YSc7In8Se16 in C2/m | HSEsol | ΔHf -1.36 eV per atom
Sn3S4 in P21/c | r2SCAN+rVV10 | ΔHf -0.40 eV per atom
chalcopyrite AgGaTe2 | r2SCANh | ΔHf -0.39 eV per atom [experimental value: formation enthalpy -119.6 kJ/mol (298 K, EMF)]
Y5SiSe5 in C2/m | r2SCAN+rVV10 | ΔHf -1.98 eV per atom